DFT results

Compound; Symmetry; Case; Theory; Remark; Result
AuAgIn(100) slab; I4mm, No. 107; 10.7 Å thick layer; DFT (PBEsol); -; γ_surf 0.9 J m⁻²
ordered Mg0.8Zn0.2Se(11-20) slab; R3m, No. 160; 4.1 Å thick layer; HSE06 hybrid DFT; -; calculated band gap 3.7 eV
Zr3Pd2Al; P4/mmm, No. 123; -; r2SCAN meta-GGA; doubtful: it includes the strain energy of another functional's geometry; enthalpy of formation -0.6 eV/atom
Te2P2S; C2/m, No. 12; -; DD-r2SCANH; -; calculated band gap 0.7 eV
WCoPt2; I4/mmm, No. 139; -; HSE03; -; "average DOS within approximately ±0.2 eV of the Fermi level 0.542 states/eV per atom; degree of spin polarisation around EF -24.04 %; maximum spin magnetic moment on a single atom 2.281 μ_B"
Mn2Al5Cd7; C2, No. 5; -; WC; -; calculated band gap 0.0 eV
V2Cr2GaSe8; Imm2, No. 44; neutral Cr vacancy, supercell size: 26 atoms, reference: pure elements; PET-OMat-S (machine-learned potential); -; formation energy 2.1 eV
PdNi2Al3(101) slab; P4/mmm, No. 123; 11.1 Å thick layer; DFT-LDA; -; average DOS within approximately ±0.2 eV of the Fermi level 0.463 states/eV per atom
SrCu3(11-20) slab; P63/mmc, No. 194; 10.4 Å thick layer; DFT (PBEsol); -; γ_surf 1.1 J m⁻²
1T-VSe2; P-3m1; -; r2SCAN+D3(BJ); -; net magnetic moment μ 0.4 μ_B/atom
Ta2WTiC4; -; (100)-oriented film, ~9 Å thick, outermost Ti replaced by V; r2SCAN meta-GGA; -; workfunction 3.7 eV
AuBi2Sb(10-10) slab; R-3m, No. 166; 5.0 Å thick layer; r2SCAN meta-GGA; -; workfunction 3.8 eV
ZnTe (zinc telluride); -; Ir replacing Zn, substituted fraction x = 1/16; r2SCAN meta-GGA; -; "unit-cell edge length a 6.110 Å; atomic volume change ΔΩ/Ω0 -0.196 %"
Ca5PdGa2; Fmmm, No. 69; -; DFT (PBEsol); -; average DOS within approximately ±0.4 eV of the Fermi level 0.774 states/eV per atom
Fr2RbLuF6; Fm-3m, No. 225; O replacing F, substituted fraction x = 1/18; BEEF-vdW; doubtful; calculated largest gap near EF 3.460 eV
Mg2Ga; P-62m, No. 189; Sn replacing Mg (13-fold site), substituted fraction x = 1/18; DFT-LDA; doubtful: it includes the strain energy of another functional's geometry; ΔE_sub 0.4 eV